Lu4Ni13C4 [Cmmm], relaxed using the r2SCAN functional, c the shortest axis and b the longest | HSE | areal ballistic conductance for transport normal to the (111) plane 0.252 ×10¹⁵ S/m²
CaRh2Ge2 [I4/mmm] | HSE (remark: not checked against measurements) | areal ballistic conductance for transport normal to the (001) plane 0.490 ×10¹⁵ S/m² | areal ballistic conductance for transport normal to the (100) plane 0.359 ×10¹⁵ S/m² | areal ballistic conductance for transport normal to the (110) plane 0.357 ×10¹⁵ S/m² | areal ballistic conductance for transport normal to the (101) plane 0.386 ×10¹⁵ S/m² | areal ballistic conductance for transport normal to the (111) plane 0.367 ×10¹⁵ S/m² | orientation-averaged ballistic conductance per unit area 0.403 ×10¹⁵ S/m²
Ni2HfSb [P63/mmc], r2SCAN structure | HSE | areal ballistic conductance for transport normal to the (0001) plane 0.270 ×10¹⁵ S/m² | areal ballistic conductance for transport normal to the (10-10) plane 0.571 ×10¹⁵ S/m² | areal ballistic conductance for transport normal to the (11-20) plane 0.574 ×10¹⁵ S/m² | areal ballistic conductance for transport normal to the (10-11) plane 0.530 ×10¹⁵ S/m²
MgAgAs-type YAuPb, geometry optimized at the r²SCAN level | GGA-PBEsol (remark: its Fermi surface is small, so slight doping could change this greatly; it has a gap, or nearly one, in some functional, so may be no metal) | areal ballistic conductance for transport normal to the (001) plane 0.0201 ×10¹⁵ S/m² | areal ballistic conductance for transport normal to the (110) plane 0.0212 ×10¹⁵ S/m² | areal ballistic conductance for transport normal to the (111) plane 0.0213 ×10¹⁵ S/m²
rocksalt lutetium monosulfide | HSE (remark: not checked against measurements) | areal ballistic conductance for transport normal to the (001) plane 0.740 ×10¹⁵ S/m² | areal ballistic conductance for transport normal to the (110) plane 0.811 ×10¹⁵ S/m² | areal ballistic conductance for transport normal to the (111) plane 0.836 ×10¹⁵ S/m² | orientation-averaged ballistic conductance per unit area 0.799 ×10¹⁵ S/m²
B2 rhodium aluminide [Pm-3m] | r2SCAN with spin–orbit coupling (remark: not checked against measurements) | areal ballistic conductance for transport normal to the (001) plane 0.465 ×10¹⁵ S/m² | areal ballistic conductance for transport normal to the (110) plane 0.411 ×10¹⁵ S/m² | areal ballistic conductance for transport normal to the (111) plane 0.418 ×10¹⁵ S/m² | orientation-averaged ballistic conductance per unit area 0.430 ×10¹⁵ S/m²
LaIrIn2 [Cmcm], relaxed using the r2SCAN functional, a the shortest axis and b the longest | GGA-PBEsol | areal ballistic conductance for transport normal to the (111) plane 0.407 ×10¹⁵ S/m²
AlB2-type niobium diboride [P6/mmm], geometry optimized at the r²SCAN level | r2SCAN with spin–orbit coupling | areal ballistic conductance for transport normal to the (0001) plane 1.26 ×10¹⁵ S/m² | areal ballistic conductance for transport normal to the (10-10) plane 1.23 ×10¹⁵ S/m² | areal ballistic conductance for transport normal to the (11-20) plane 1.24 ×10¹⁵ S/m² | areal ballistic conductance for transport normal to the (10-11) plane 1.23 ×10¹⁵ S/m²
MoCoB [Pnma], r2SCAN structure, axes b < a < c | LAK | areal ballistic conductance for transport normal to the (111) plane 0.231 ×10¹⁵ S/m²
Y3Ag3Ga8 [Immm], r²SCAN geometry, a < b < c setting | r²SCAN | areal ballistic conductance for transport normal to the (111) plane 0.242 ×10¹⁵ S/m²
SrRh2As2 [I4/mmm], geometry optimized at the r²SCAN level | r2SCAN with spin–orbit coupling | areal ballistic conductance for transport normal to the (001) plane 0.445 ×10¹⁵ S/m² | areal ballistic conductance for transport normal to the (100) plane 0.494 ×10¹⁵ S/m² | areal ballistic conductance for transport normal to the (110) plane 0.523 ×10¹⁵ S/m² | areal ballistic conductance for transport normal to the (101) plane 0.498 ×10¹⁵ S/m² | areal ballistic conductance for transport normal to the (111) plane 0.523 ×10¹⁵ S/m²
YCuIn [P-62m], geometry optimized at the r²SCAN level | r²SCAN | areal ballistic conductance for transport normal to the (0001) plane 0.575 ×10¹⁵ S/m² | areal ballistic conductance for transport normal to the (10-10) plane 0.235 ×10¹⁵ S/m² | areal ballistic conductance for transport normal to the (11-20) plane 0.234 ×10¹⁵ S/m² | areal ballistic conductance for transport normal to the (10-11) plane 0.523 ×10¹⁵ S/m²